First-principles data

We ran r2SCAN on Ba₃SnO (Imma, No. 74) and found that its modulus of rigidity is 26 GPa and its tensile modulus is 63 GPa. We ran r2SCAN on Ti₁₁N₂₀ (P4/mmm, No. 123) and found that its modulus of rigidity is 91 GPa and its tensile modulus is 232 GPa. When Fe₃O₅ (Cmcm, No. 63) is calculated with r2SCAN, the modulus of rigidity is 65 GPa and the tensile modulus is 174 GPa. We ran r2SCAN on Be₇B₃ (Im3̄m, No. 229) and found that its modulus of rigidity is 97 GPa and its tensile modulus is 240 GPa. We ran r2SCAN+rVV10 on MgCdTe2 (R3m) and found that its modulus of rigidity is 13 GPa and its tensile modulus is 36 GPa. We ran r2SCAN on L12 hafnium trialuminide and found that its modulus of rigidity is 74 GPa and its tensile modulus is 182 GPa. When Ga₈Te₇Se₅ (P1, No. 1) is calculated with r2SCAN+rVV10, the modulus of rigidity is 22 GPa and the tensile modulus is 54 GPa. We ran r2SCAN on Zr₃Be₂Ge₂ (Immm, No. 71) and found that its modulus of rigidity is 106 GPa and its tensile modulus is 253 GPa.